Simulation summary

Crystal	Symmetry	Case	measured	Method	Remark	Result
As2SSe2	C2/m	at 2 GPa	As2SSe2 (amorphous) at ambient pressure: refractive index = 2.7 (at 1550 nm)	r²SCAN+D4	-	reflectance at 589 nm 49.87 %; refractive index at 589 nm 4.973; refractive index at 193 nm 1.200; extinction coefficient at 193 nm 2.046
Ca2Ir4InGe3	P-4m2	-3.6% uniaxial strain along [001]	-	MACE-MPA-0 (machine-learned potential)	-	energy relative to the unstrained cell 5.476 meV/atom; uniaxial stress, positive in tension -2.428 GPa
Mn5C3	I4/mcm	-	-	GGA-PBEsol	-	formation energy 0.0 eV per atom
CsNa2As	Fm-3m	-	-	HSE	-	volume 29 Å³ per atom
In3S4	Cmmm	-	-	GGA-PBEsol	-	bulk modulus 58 GPa
W5Te8	C2/m	-	-	GGA-PBEsol	-	volume 23 Å³ per atom
W2S2TeSe	Imm2	-	-	PET-MAD-S 1.6 (machine-learned potential)	without LO-TO splitting	highest zone-center phonon frequency 415 cm⁻¹
TiB	Pnma	+1.5% uniaxial strain along [100]	-	HSE	-	density of states within about 0.2 eV of the Fermi level 0.336 states/eV per atom; energy relative to the unstrained cell 3.199 meV/atom; uniaxial stress, positive in tension 6.447 GPa